According to r²SCAN+rVV10, a surface O atom (bonded to Zr, and to Ga of the adsorbate; accepting an H bond from O; 0.3 Å above the adsorbate-free surface's top heavy atom) beside the adsorbed product of the step O-H* + GaMe3 → O-GaMe2* + CH4 on hydroxyl-covered monoclinic ZrO2(-111) with a bridging OH density of 4.5 × 10¹⁴ cm⁻² (adsorption density 0.75 nm⁻²) (remark: the product may have lower forms) has an interatomic distance between bonded O and Zr atoms of 1.95 Å, an O–Ga(ads) bond length of 1.86 Å and a hydrogen-bond distance to the H of the donor O–H group of 2.13 Å.